Simulation summary

We ran r2SCAN on Y4AlSn3 in Pmm2, #25 and found that its bare intraband plasma frequency ħω_p is 3.17 eV, its smallest eigenvalue of the unscreened plasma frequency tensor is 1.87 eV, its lowest plasmon excitation energy is 13.61 eV, its total solar absorptance of an opaque surface is 53 %, its light transmittance τ_v of a 10 nm layer is 30 % and its hyperbolic window width is 0.00 eV.
We ran r2SCAN on CaAl2O(BO3)2 in R-3c and found that its closest B–O contact distance is 1.37 Å, its closest Al–O contact distance is 1.68 Å and its closest Ca–O contact distance is 2.38 Å.
We ran r²SCAN+U on BaLa3Ni2O8 in Amm2, #38 and found that its valence-band effective DOS at 300 K is 6.7e+19 per cm³, its separation of the two highest valence bands in the VBM spin channel is 0.09 eV and its energy offset to the valence-band maximum of the other spin channel is 0.64 eV.
We ran r2SCAN on Ca2MgAu3Ge4 in P-4m2 and found that its real permittivity ε′ at 633 nm is 1.2 and its imaginary permittivity ε″ at 633 nm is 14.
We ran r2SCAN on YSc2Ru3 in P4/mmm, #123 and found that its g(E_F) is 0.77 per eV per atom.
We ran r2SCAN on AuGaS2 in Pc, #7 and found that its closest Ga–S contact distance is 2.24 Å and its closest Au–S contact distance is 2.31 Å.
When Ni2Rh2GeSi in P4mm, #99 is calculated with r2SCAN, the Ni-site V_zz is 1.99 ×10²¹ V/m², the quadrupole asymmetry parameter for nickel is 0.51, the Ni NQCC (absolute value) is 7.78 MHz, the highest nuclear quadrupole resonance frequency of nickel is 4.06 MHz, the Ge-site V_zz is -4.13 ×10²¹ V/m² and the quadrupole asymmetry parameter for germanium is 0.00.
We ran r2SCAN on ordered Hf0.5Ti0.5Al in P4/mmm, #123 and found that its average Bader volume of Hf is 17.5 Å³, its average Bader volume of Ti is 13.3 Å³ and its average Bader volume of Al is 19.3 Å³.
We ran r²SCAN+U on TlCoF5 in C2/c and found that its absolute value of the spin moment μ_S at the Co site (SOC included) is 2.62 μ_B.
When LaMg2Ir in Cmcm is calculated with r2SCAN (remark: metallic, and in good metals electrons carry most of the heat), the K/G is 2.45, the longitudinal wave velocity is 3.76 km/s, the transverse acoustic velocity is 1.94 km/s, the average sound velocity is 2.17 km/s, the Debye temperature θ_D is 227 K and the κ_L,min is 0.53 W/mK.
When AgZr2F11 in Ibam, #72 is calculated with r2SCAN, the Ag-site V_zz is -26.0 ×10²¹ V/m², the quadrupole asymmetry parameter for silver is 0.06, the Zr-site V_zz is -5.92 ×10²¹ V/m², the quadrupole asymmetry parameter for zirconium is 0.83, the Zr NQCC (absolute value) is 25.2 MHz and the highest nuclear quadrupole resonance frequency of zirconium is 6.85 MHz.
When Hf3VP4 in P3m1, #156 is calculated with r2SCAN, the G is 92.1 GPa, the E is 225 GPa, the Poisson coefficient is 0.22, the ρ_calc is 8.56 g/cm^3, the bulk modulus is 134 GPa and the universal anisotropy index (5G_V/G_R + K_V/K_R − 6) is 0.45.